Formula & Symmetry & System & Functional & Remark & Result \\
\hline
MgHfNiZn & F-43m, #216 & magnesium-site cadmium, 1 in 8 & r2SCAN+SOC & - & substitution energy E_sub 0.2 eV \\
Au₃InSb₂ & Cmcm, #63 & - & PBEsol & - & electronic density of states near the Fermi level (within about 0.4 eV) 0.368 states/eV per atom \\
Zr₅Fe₄Rh & P4/mmm, #123 & (101) slab, 9.3 Å film & LDA & - & electronic density of states near the Fermi level (within about 0.2 eV) 1.064 states/eV per atom; spin polarization near the Fermi level -8.85 %; maximum spin magnetic moment on a single atom 2.269 Bohr magnetons \\
Sr₄RuGaO₈ & Cmmm, #65 & - & optB86b-vdW & not the ground state & maximum spin magnetic moment on a single atom 1.865 Bohr magnetons \\